tantalum niobium molybdenum arsenide (TaNbMo2As8) in No. 6 / DFT-r2SCAN / mean Nb–neighbor distance (11 nearest neighbors): 2.850 Å / mean Ta–neighbor distance (11 nearest neighbors): 2.846 Å